Computed values

vdW-DF-cx run on intermetallic Pt2Au(110) slab in I4/mmm, 9.9 Å thick film (remark: doubtful: it includes the strain energy of another functional's geometry) finished: specific surface energy = 2.08 J/m²
HSE12s run on intermetallic Ru2RhAl3(10-10) slab in P-3m1, 10.9 Å thick film finished: WF = 4.47 eV
PBEsol run on In2Ga4As3Sb3 in P31m, Pb substituting for In, 1 in 6 (remark: doubtful) finished: substitutional energy = 0.99 eV
DD-PBE0 run on AgZn3GaS5 (silver zinc gallium sulfide) in P1 finished: calculated maximum gap around the Fermi energy = 2.968 eV, calculated occupied-unoccupied gap = 2.968 eV
TASK run on In2Al3P2As3(100) slab in Imm2, 6.1 Å thick film finished: IP = 5.29 eV
PBEsol run on Ca2MgPt4Si3 (calcium magnesium platinum silicide) in P-4m2, neutral Si-site vacancy (VSi) (5-fold site), supercell size: 30 atoms, reference: pure elements finished: formation enthalpy = 2.33 eV
HSE12s run on Hg2NbF6 in P-31m, neutral F vacancy, 27-atom cell finished: electronic density of states near the Fermi level (within about 0.4 eV) = 0.029 states/eV per atom
PBEsol run on La2AgF8 (lanthanum silver fluoride) in C2/m, (010) surface, 16.9 Å thick film finished: electronic density of states near the Fermi level (within about 0.2 eV) = 0.426 states/eV per atom
PBEsol run on intermetallic FeIr2Ni8 in C2/m (remark: doubtful) finished: magnetic moment = 0.65 Bohr magnetons per atom
HSE06 run on 1T-CrTe2 in P-3m1 finished: calculated electronic band gap = 0.00 eV
N12 run on TaSn2SSe5 in Cm, neutral F interstitial, 27-atom cell finished: electronic density of states near the Fermi level (within about 0.4 eV) = 0.258 states/eV per atom
r2SCAN run on La2WMoC3 (lanthanum tungsten molybdenum carbide) in Cm, (010) surface, 3.4 Å thick film finished: electronic density of states near the Fermi level (within about 0.2 eV) = 0.645 states/eV per atom